According to r2SCAN+rVV10, the ligand transfer F* + SiHCl(CH3)2 → H* + SiFCl(CH3)2, which hands H to a top Hf atom (originally bonded to 6 F) on HfF4 surface with (100) orientation (surface unit cell of 1.52 nm²) has a r(H-Hf) at the TS, bond formed of 1.91 angstrom, a r(Si-F) at the TS, bond formed of 1.87 angstrom, a r(Si-H) at the TS, bond broken of 1.89 angstrom, a r(F-Hf) at the TS, bond broken of 2.05 angstrom and a lower-bound estimate of the imaginary harmonic frequency at the transition state of 102 cm^-1.